formula; space group; method; calculated bandgap [eV]
rutile WO2; P42/mnm; revTPSS; 0.0